First-principles data

Calculations on a neutral vacancy on the Pt sublattice (V_Pt) (next to 4 Pt and 8 Zn) in Zn2AuPt3 (P4/mmm) (supercell size: 24 atoms, reference: pure elements) with HSE (remark: doubtful: it includes the strain energy of another functional's geometry) yield a defect formation energy of 1.3 eV.

Calculations on a two-dimensional (2D) nanosheet of NiO2 (R-3m) (3 layers thick) with r2SCAN+D3(BJ) (remark: doubtful: two programs disagree under rVV10) yield a hole mass (harmonic mean over directions) of 2.905 m_e.

With PET-OMat-S (machine-learned potential), we obtain for AgRh2Sc3 (P4/mmm) (remark: without LO-TO splitting) a top optical phonon of 295 cm-1.

Calculations on Hf-site La (La_Hf) in HfCo2Si2 (I4/mmm) (site fraction 1/5) with AM05 (remark: doubtful: it includes the strain energy of another functional's geometry) yield a substitution energy of 1.0 eV.